First-principles data

ferroelectric orthorhombic HfO2 (space group Pca21) with 1.56% of the anion sites occupied by S (cell and ions relaxed to zero stress, Hf32O63S cell, single-domain state, 1 along the long axis, 3 along P measured from the fluorite phase) was studied in DFT (PBEsol) (remark: not checked against measurements), where its piezoelectric modulus e33 equals -1.42 C m⁻², its piezoelectric modulus e31 equals -1.50 C m⁻², its piezoelectric modulus e32 equals -1.42 C m⁻², its piezoelectric modulus e15 equals -0.23 C m⁻² and its piezoelectric modulus e24 equals 0.70 C m⁻². Within DFT (PBEsol), polar orthorhombic (Pca21) ZrO2 with N on 1.56% of the anion sites and H on 1.56% of the anion sites (stress-free, Zr32O62NH cell, single domain, axis 1 the long one and 3 along the polarization as counted from fluorite) (remark: not checked against measurements) is found to have a piezoelectric modulus e33 of -1.37 C m⁻², a piezoelectric modulus e31 of -1.43 C m⁻², a piezoelectric modulus e32 of -1.72 C m⁻², a piezoelectric modulus e15 of -0.24 C m⁻² and a piezoelectric modulus e24 of 0.72 C m⁻². HfO2 (polar orthorhombic, No. 29) doped with Mg and W on 3.12% and 3.12% of the cation sites respectively (zero stress, single Hf30MgWO64 SQS, single domain, axis 1 ∥ long axis, axis 3 ∥ P (fluorite reference)) was studied in DFT (PBEsol) (remark: not checked against measurements), where its piezoelectric modulus e33 equals -1.36 C m⁻², its piezoelectric modulus e31 equals -1.85 C m⁻², its piezoelectric modulus e32 equals -1.44 C m⁻², its piezoelectric modulus e15 equals -0.28 C m⁻² and its piezoelectric modulus e24 equals 0.67 C m⁻².